Simulation summary

Compound	Symmetry	Functional	Birefringence magnitude	Optical refractive index
K2Sb4O11	C2/m	r²SCANh, of the electrons alone, at long wavelengths	0.076	1.721
thortveitite-type In2Si2O7	-	HSE06, of the electrons alone, at long wavelengths	0.073	1.763
Ti2Si2O7	C2/m, monoclinic	HSE06, on the structure from r²SCAN, of the electrons alone, at long wavelengths	0.074	1.843
ordered Mg0.75Zn0.25Te	P-43m, cubic	r²SCAN0, of the electrons alone, at long wavelengths	0.000	2.272
BiLaO3	R3c, rhombohedral	r²SCAN, of the electrons alone, at long wavelengths	0.047	2.257
ZnK2Te2	Ibam, orthorhombic	r²SCAN, of the electrons alone, at long wavelengths	0.220	2.131
MgZnO2	Pna21	HSE06, of the electrons alone, at long wavelengths	0.018	1.780
GeSeS	P21/c, monoclinic	r²SCANh, of the electrons alone, at long wavelengths	0.239	2.213